{"compound": "cubic PtRhSi", "space_group": "#216", "method": "PBEsol", "elastic stiffness constant C44 [GPa]": 57.55, "Poisson's ratio from the Hill-averaged bulk and shear moduli": 0.338, "polycrystalline P-wave velocity [km/s]": 5.330, "shear sound speed (polycrystalline) [km/s]": 2.635, "θD from the mean sound velocity [K]": 359.9}
{"compound": "BaPtSn2", "space_group": "R-3m", "method": "MACE-MPA-0 (machine-learned potential)", "elastic stiffness constant C44 [GPa]": 26.58, "Poisson's ratio from the Hill-averaged bulk and shear moduli": 0.315, "polycrystalline P-wave velocity [km/s]": 3.091, "shear sound speed (polycrystalline) [km/s]": 1.605, "θD from the mean sound velocity [K]": 174.3}
{"compound": "rhombohedral Br6NiPt", "space_group": "#148", "method": "HSE06", "remark": "not the ground state", "elastic stiffness constant C44 [GPa]": 23.72, "highest spin moment of any atom [Bohr magnetons]": 1.634, "Poisson's ratio from the Hill-averaged bulk and shear moduli": 0.254, "polycrystalline P-wave velocity [km/s]": 3.169, "shear sound speed (polycrystalline) [km/s]": 1.819, "θD from the mean sound velocity [K]": 205.2}
{"compound": "PtNi3Ge2", "space_group": "P4mm", "method": "PET-OMat-S (machine-learned potential)", "elastic stiffness constant C44 [GPa]": 8.61, "Poisson's ratio from the Hill-averaged bulk and shear moduli": 0.432}
{"compound": "Cd5OS4", "space_group": "I-4m2", "method": "SevenNet-l3i5 (machine-learned potential)", "elastic stiffness constant C44 [GPa]": 20.92, "Poisson's ratio from the Hill-averaged bulk and shear moduli": 0.381, "polycrystalline P-wave velocity [km/s]": 4.016, "shear sound speed (polycrystalline) [km/s]": 1.761, "θD from the mean sound velocity [K]": 205.1}
{"compound": "tetragonal GaO4V", "space_group": "#82", "method": "MACE-MPA-0+D3(BJ) (machine-learned potential)", "elastic stiffness constant C44 [GPa]": 2.98, "Poisson's ratio from the Hill-averaged bulk and shear moduli": 0.242, "polycrystalline P-wave velocity [km/s]": 2.943, "shear sound speed (polycrystalline) [km/s]": 1.718, "θD from the mean sound velocity [K]": 208.8}
{"compound": "hexagonal NPdTi2", "space_group": "#194", "method": "PET-MAD-S 1.6 (machine-learned potential)", "elastic stiffness constant C44 [GPa]": 49.04, "Poisson's ratio from the Hill-averaged bulk and shear moduli": 0.328, "polycrystalline P-wave velocity [km/s]": 6.343, "shear sound speed (polycrystalline) [km/s]": 3.210, "θD from the mean sound velocity [K]": 460.0}
{"compound": "trigonal S3TeZn4", "space_group": "#156", "method": "Stillinger-Weber (force field)", "elastic stiffness constant C44 [GPa]": 25.87, "Poisson's ratio from the Hill-averaged bulk and shear moduli": 0.349, "polycrystalline P-wave velocity [km/s]": 5.840, "shear sound speed (polycrystalline) [km/s]": 2.812, "θD from the mean sound velocity [K]": 334.8}
{"compound": "tetragonal AuPd2Pt", "space_group": "#123", "method": "EAM (force field)", "elastic stiffness constant C44 [GPa]": 63.68, "Poisson's ratio from the Hill-averaged bulk and shear moduli": 0.396, "polycrystalline P-wave velocity [km/s]": 4.106, "shear sound speed (polycrystalline) [km/s]": 1.705, "θD from the mean sound velocity [K]": 231.8}
{"compound": "tetragonal AgO2Y2", "space_group": "#139", "method": "MACE-MPA-0 (machine-learned potential)", "elastic stiffness constant C44 [GPa]": 18.73, "Poisson's ratio from the Hill-averaged bulk and shear moduli": 0.308, "polycrystalline P-wave velocity [km/s]": 4.534, "shear sound speed (polycrystalline) [km/s]": 2.388, "θD from the mean sound velocity [K]": 299.7}
{"compound": "SrCu3Ag2", "space_group": "P6/mmm", "method": "PBEsol", "elastic stiffness constant C44 [GPa]": 36.12, "direction-averaged ωp [eV]": 5.742, "ωp (basal plane) [eV]": 4.727, "ħω_p,c [eV]": 7.363, "mean ρ0 × λ over crystal directions [10⁻¹⁶ Ω m²]": 11.81, "basal-plane resistivity scaling figure of merit (ρ0λ) [10⁻¹⁶ Ω m²]": 15.66}
{"compound": "tetragonal CdMgS4Zn2", "space_group": "#111", "method": "SevenNet-0 (machine-learned potential)", "elastic stiffness constant C44 [GPa]": 32.62, "Poisson's ratio from the Hill-averaged bulk and shear moduli": 0.330, "polycrystalline P-wave velocity [km/s]": 5.031, "shear sound speed (polycrystalline) [km/s]": 2.535, "θD from the mean sound velocity [K]": 300.3}